Calculated properties

According to HISS + transition-state theory with r²SCAN prefactors, interstitial hydrogen in amorphous indium gallium zinc oxide (In:Ga:Zn = 5:1:6) (162-atom model no. 3) (remark: a learned potential made the glass; the activation energy is too high, to judge by measurements) has a log10 of the defect diffusion coefficient in cm²/s for charge state +1 at 100 °C of -17.2, a log10 of the defect diffusion coefficient in cm²/s for charge state +1 at 200 °C of -13.9 and a log10 of the defect diffusion coefficient in cm²/s for charge state +1 at 300 °C of -11.8.

At the HSE06 (relaxed in HSE06) + transition-state theory with r²SCAN prefactors level, interstitial H in amorphous InGaZnO4 of low density (4.75 g/cm³) (168-atom sample no. 6) (remark: a learned potential made the glass; the activation energy is too high, to judge by measurements) shows a log10 defect diffusivity (cm²/s), 100 °C, E_F at conduction band minimum, trapping at q = -1 of -20.2, a log10 defect diffusivity (cm²/s), 200 °C, E_F at conduction band minimum, trapping at q = -1 of -16.3 and a log10 defect diffusivity (cm²/s), 300 °C, E_F at conduction band minimum, trapping at q = -1 of -13.8.

At the HSE06 + transition-state theory with r²SCAN prefactors level, interstitial hydrogen in amorphous indium gallium zinc oxide (In:Ga:Zn = 2:1:2) (sample-averaged) (remark: a learned potential made the glass; the activation energy is too high, to judge by measurements) shows a log10 defect diffusivity (cm²/s), 100 °C, E_F at conduction band minimum, trapping at q = -1 of -18.0.